Calculated properties

| compound | system | functional | remark | thickness below which it is more stable than the wurtzite (P63mc) phase (at that phase's density) [nm] |
|---|---|---|---|---|
| a free film of layered hexagonal (P63/mmc) AlN | bare, from bulk and surface energies alone | one-shot HSE06 on r2SCAN+rVV10 orbitals and geometries | the same calculation in r2SCAN+rVV10 missed its lab check; rough under about 2 nm | 1.7 |